Simulation summary

Q: What does HSE06 hybrid DFT give for a rocksalt ThN(001) slab (Fm-3m, no. 225) (12.8-Å-thick slab)?
A: The density of states within about 0.2 eV of the Fermi energy is 0.369 states/eV per atom.

Q: What does DFT (PBEsol) give for an AgCuAl₃(110) slab (I4mm, no. 107) (7.9-Å-thick slab)?
A: The density of states within about 0.2 eV of the Fermi energy is 0.461 states/eV per atom.

Q: What does r2SCAN meta-GGA give for a CaGa₂Al(001) slab (Pnma, no. 62) (16.7-Å-thick slab)?
A: The density of states within about 0.2 eV of the Fermi energy is 0.249 states/eV per atom.

Q: What does DFT (PBEsol) give for a La₃P₂(11-20) slab (R-3m, no. 166) (6.2-Å-thick slab)?
A: The density of states within about 0.2 eV of the Fermi energy is 1.007 states/eV per atom.

Q: What does N12 give for Mg₂Zn₂Al (P4/mbm, no. 127)?
A: The density of states within about 0.2 eV of the Fermi energy is 0.372 states/eV per atom.

Q: What does mBEEF give for MgMnAu₂ (P4/mmm, no. 123)?
A: The density of states within about 0.2 eV of the Fermi energy is 0.336 states/eV per atom, the mean Fermi speed is 9.415 10⁵ m/s, the spin polarisation near the Fermi level is -24.90 % and the largest atomic spin magnetic moment is 4.184 μ_B.

Q: What does r2SCAN+SOC give for the (101) surface of Ru2Ir3Zn (P4/mmm) (13.1 Å film)?
A: The density of states within about 0.2 eV of the Fermi energy is 0.883 states/eV per atom.

Q: What does r2SCAN+SOC give for a Ti₄IrCu(110) slab (P4/mmm, no. 123) (4.2-Å-thick slab)?
A: The density of states within about 0.2 eV of the Fermi energy is 1.389 states/eV per atom.

Q: What does r2SCAN+D3(BJ)-ATM+SOC give for MgLaPdSi₂ (I-4m2, no. 119)?
A: The density of states within about 0.2 eV of the Fermi energy is 0.247 states/eV per atom.

Q: What does r2SCAN+SOC give for a Ti₃W₄(0001) slab (R-3m, no. 166) (12.7-Å-thick slab)?
A: The density of states within about 0.2 eV of the Fermi energy is 0.846 states/eV per atom.

Q: What does r2SCAN meta-GGA give for a MgHf₅Ir₆(001) slab (Immm, no. 71) (13.0-Å-thick slab) (remark: doubtful)?
A: The density of states within about 0.2 eV of the Fermi energy is 0.657 states/eV per atom.

Task: estimate the DFT (PBEsol) result for a Cr₂GaC(11-20) slab (R-3m, no. 166) (4.3-Å-thick slab).
Answer: density of states within about 0.2 eV of the Fermi energy 0.927 states/eV per atom and spin polarisation near the Fermi level 29.57 %

Q: What does r2SCAN meta-GGA give for a (101) film of Th2Ge (about 12 Å thick, with Zn for the outermost Ge)?
A: The density of states within about 0.2 eV of the Fermi energy is 1.075 states/eV per atom.

Task: estimate the rMS-RPBEl result for an Au₄Ag(110) slab (C2/m, no. 12) (10.3-Å-thick slab).
Answer: density of states within about 0.2 eV of the Fermi energy 0.270 states/eV per atom

Task: estimate the r2SCAN+rVV10 result for the (100) surface of ZrNiCuSi2 (I-4m2) (5.6 Å film).
Answer: density of states within about 0.2 eV of the Fermi energy 0.881 states/eV per atom

Q: What does optB88-vdW give for Cr₅Ir (P4/mmm, no. 123)?
A: The density of states within about 0.2 eV of the Fermi energy is 0.963 states/eV per atom, the spin polarisation near the Fermi level is 8.14 % and the largest atomic spin magnetic moment is 0.656 μ_B.